Computed values

| Compound | System | Functional | Remark | Result |
|---|---|---|---|---|
| cubic zinc-blende AlN with 8.33% of the cations substituted by In and 8.33% by Y | no applied stress, one SQS realization with cell contents Al₄₀In₄Y₄N₄₈ | r2SCAN+rVV10 | - | volume per cation site 22.58 Å³ |
| polar orthorhombic (Pca21) ZrO2 with Y on 12.5% of the cation sites and compensating vacancies on 3.12% of the O sites | clamped to the polar phase's (001) plane at -2% biaxial strain, in its own lowest orientation, one quasi-random Zr28Y4O62 cell | r2SCAN+rVV10 | - | volume per cation site 34.43 Å³; mean in-plane stress (positive if tensile) -2.7 GPa |
| HfO₂ in the polar orthorhombic phase (space group Pca2_1, No. 29) with uncompensated V_O on 3.12% of O sites | (001) film at +2% biaxial strain, Hf32O62 cell, lowest unconstrained path found for polarization reversal in 32 formula units | r2SCAN+rVV10 | the saddle is unconfirmed | volume per cation site (at the transition state) 34.22 Å³; calculated band gap (at the transition state) 1.58 eV |
| cubic zinc-blende GaN with 37.5% of the cations substituted by Mg and 12.5% by W | no applied stress, one SQS realization with cell contents Ga₂₄Mg₁₈W₆N₄₈ | r2SCAN+rVV10 | - | volume per cation site 24.52 Å³ |
| polar orthorhombic (Pca21) Hf₀.₅Zr₀.₅O₂ with Si on 3.12% of the cation sites and Ce on 3.12% of the cation sites | no applied stress, one SQS realization with cell contents Hf₁₅Zr₁₅SiCeO₆₄ | r2SCAN+rVV10 | - | volume per cation site 33.54 Å³; mean polar displacement of the anions from their fluorite sites 0.272 Å |
| polar orthorhombic (Pca21) Hf0.75Zr0.25O2 with Ge on 3.12% of the cation sites | stress-free, one quasi-random Hf23Zr8GeO64 cell | r2SCAN+rVV10 | - | volume per cation site 33.27 Å³; mean polar displacement of the anions from their fluorite sites 0.266 Å |
| Al,V co-doped antipolar orthorhombic Pbca HfO₂ with 3.12% Al and 3.12% V on the cation sites | no applied stress, one SQS realization with cell contents Hf₃₀AlVO₆₄ | r2SCAN+rVV10 | - | volume per cation site 32.48 Å³ |
| polar orthorhombic (Pca21) ZrO₂ with La on 3.12% of the cation sites and V on 3.12% of the cation sites | stress-free, single Zr₃₀LaVO₆₄ special quasirandom structure, lowest-barrier path found without constraints for polarization reversal in 32 formula units | r2SCAN+rVV10 | - | volume per cation site (at the transition state) 34.32 Å³; calculated band gap (at the transition state) 2.59 eV |
| polar orthorhombic Hf₀.₇₅Zr₀.₂₅O₂ (space group 29) with cation-site Mg at 6.25% and compensating O vacancies on 3.12% of the O sublattice | no applied stress, one SQS realization with cell contents Hf₂₃Zr₇Mg₂O₆₂ | r2SCAN+rVV10 | - | volume per cation site 33.23 Å³; mean polar displacement of the anions from their fluorite sites 0.249 Å |
| Pca2₁ Hf₀.₅Zr₀.₅O₂ with 6.25% Sn on the cation sites | (111)-oriented film at -2% biaxial strain, single Hf₁₅Zr₁₅Sn₂O₆₄ special quasirandom structure | r2SCAN+rVV10 | - | volume per cation site 32.70 Å³; mean polar displacement of the anions from their fluorite sites 0.297 Å; mean in-plane stress (positive if tensile) -8.7 GPa |
| Be-doped m-HfO₂ (P21/c), 3.12 cat% Be, with 1.56% compensating O vacancies | on a (111) polar-phase template at -2% epitaxial strain, in its own energetically favored orientation, one Hf₃₁BeO₆₃ quasirandom configuration | r2SCAN+rVV10 | the monoclinic phase is strongly distorted | volume per cation site 33.98 Å³; mean in-plane stress (positive if tensile) -2.4 GPa |
| polar orthorhombic ZrO₂ (space group 29) with cation-site Be at 3.12% and compensating O vacancies on 1.56% of the O sublattice | biaxially strained (-2%) (001) film, single Zr₃₁BeO₆₃ SQS, coherent polarization reversal, O-crossing path through Pbcm (cation planes traversed) | r2SCAN+rVV10 | - | volume per cation site (at the transition state) 32.66 Å³; calculated band gap (at the transition state) 3.59 eV |
| Sr,W co-doped antipolar orthorhombic Pbca HfO₂ with 6.25% Sr and 6.25% W on the cation sites | no applied stress, one SQS realization with cell contents Hf₂₈Sr₂W₂O₆₄ | r2SCAN+rVV10 | - | volume per cation site 33.35 Å³ |
| polar orthorhombic (Pca21) HfO2 with Al on 6.25% of the cation sites and Ta on 6.25% of the cation sites | clamped to the polar phase's (001) plane at +2% biaxial strain, in its own lowest orientation, one quasi-random Hf28Al2Ta2O64 cell | r2SCAN+rVV10 | - | volume per cation site 33.43 Å³; mean in-plane stress (positive if tensile) 4.9 GPa |
| antipolar Pbca-HfO₂ with 6.25% of the host cations replaced by potassium and 4.69% of the oxygen sites left vacant to compensate | no applied stress, one SQS realization with cell contents Hf₃₀K₂O₆₁ | r2SCAN+rVV10 | - | volume per cation site 33.34 Å³ |
| wurtzite ZnO with Be on 8.33% of the cation sites | (0001) film at -3% biaxial strain, one quasi-random Zn44Be4O48 cell, lowest unconstrained path found for polarization reversal in 48 formula units | r2SCAN+rVV10 | - | volume per cation site (at the transition state) 22.23 Å³; c/a ratio (at the transition state) 1.752; calculated band gap (at the transition state) 1.40 eV |
| wurtzite AlN with Zr on 6.25% of the cation sites and compensating vacancies on 2.08% of the cation sites | (0001) film at +3% biaxial strain, one quasi-random Al44Zr3N48 cell, lowest unconstrained path found for polarization reversal in 48 formula units | r2SCAN+rVV10 | - | volume per cation site (at the transition state) 21.99 Å³; c/a ratio (at the transition state) 1.488; calculated band gap (at the transition state) 2.91 eV |
| Y,F-codoped t-Hf₀.₅Zr₀.₅O₂ (P42/nmc) with 3.12% Y on the cation sublattice and 1.56% F on the anion sublattice | no applied stress, one SQS realization with cell contents Zr₁₆Hf₁₅YO₆₃F | r2SCAN+rVV10 | - | volume per cation site 33.47 Å³ |
| Al,H-codoped t-Hf₀.₅Zr₀.₅O₂ (P42/nmc) with 3.12% Al on the cation sublattice and 1.56% H on the anion sublattice | no applied stress, one SQS realization with cell contents Zr₁₆Hf₁₅AlO₆₃H | r2SCAN+rVV10 | - | volume per cation site 33.10 Å³ |
| Ca-Hf co-doped wurtzite AlN with 16.7% Ca and 16.7% Hf on the cation sites | (0001) film, εxx = εyy = +2%, single SQS cell (Al₃₂Ca₈Hf₈N₄₈), lowest unconstrained switching pathway found, 48 f.u. switched | r2SCAN+rVV10 | - | volume per cation site (at the transition state) 24.60 Å³; c/a ratio (at the transition state) 1.492; calculated band gap (at the transition state) 2.55 eV |
| polar orthorhombic (Pca21) ZrO2 with Ga on 6.25% of the cation sites and compensating vacancies on 1.56% of the O sites | clamped to the polar phase's (001) plane at -3% biaxial strain, in its own lowest orientation, one quasi-random Zr30Ga2O63 cell | r2SCAN+rVV10 | - | volume per cation site 33.25 Å³; mean in-plane stress (positive if tensile) -4.8 GPa |
| zinc blende AlN with Be on 16.7% of the cation sites and Ge on 16.7% of the cation sites | stress-free, one quasi-random Al32Be8Ge8N48 cell | r2SCAN+rVV10 | - | volume per cation site 20.10 Å³ |
| Zn-Ti co-doped wurtzite AlN with 16.7% Zn and 16.7% Ti on the cation sites | (0001) film, εxx = εyy = -3%, single SQS cell (Al₃₂Zn₈Ti₈N₄₈), lowest unconstrained switching pathway found, 48 f.u. switched | r2SCAN+rVV10 | - | volume per cation site (at the transition state) 21.38 Å³; c/a ratio (at the transition state) 1.709; calculated band gap (at the transition state) 1.43 eV |
| wurtzite AlN with Hf on 6.25% of the cation sites and compensating vacancies on 2.08% of the cation sites | (0001) film at -3% biaxial strain, one quasi-random Al44Hf3N48 cell, lowest unconstrained path found for polarization reversal in 48 formula units | r2SCAN+rVV10 | - | volume per cation site (at the transition state) 20.84 Å³; c/a ratio (at the transition state) 1.706; calculated band gap (at the transition state) 2.65 eV |